compound  symmetry  case  method  result
BaDy₂NiO₅ (100) surface  Immm  5.6 Å film  PBEsol  CBM depth below vacuum 2.80 eV
RuI3  R-3  sheet, 2 layers  PBEsol+DMFT  calculated band gap 0.00 eV